First-principles data

compound & symmetry & case & functional & computed band gap [eV] & expt. \\
\hline
NaHg2GaS4 & I-42m & on the lattice of AgHg2GaS4 & hybrid DFT (HSE06) & 1.90 & - \\
BN & F-43m & - & GFN1-xTB (tight binding) & 9.76 & band gap = 6.0 eV (cubic) \\
ordered Rb2S0.5Se0.5 & P4/mmm & -1% (001) biaxial strain & DFT (r2SCAN) & 2.28 & - \\
ordered Ti1.5Hf0.5CN & Cmmm & - & HISS & 0.00 & - \\
NbMoVCrC2 & P4mm & - & optB88-vdW & 0.00 & - \\
ordered HgBe2S1.5Se1.5 & P3m1 & - & DFT (r2SCAN) & 1.34 & - \\
In2SnSTe2 & P3m1 & on the lattice of In2GeSTe2 & hybrid DFT (HSE06) & 0.00 & - \\
ordered Hf0.5Zr0.5W2 & F-43m & - & TPSS & 0.00 & - \\